DFT results

## Si(111) with every top Si atom bearing a single H, etch step F2(g) → F (on a further H) + F (on a further Si), with the surface's Si-H parted, which frees HF (the first reaction of F2 near the Si-Si back bond of (*Si)SiF3; once the site has reacted with 2 HF), surface unit cell of 1.15 nm²
r2SCAN+rVV10 results
ZPE correction to the reaction energy (separated reactants → product): 0.06 eV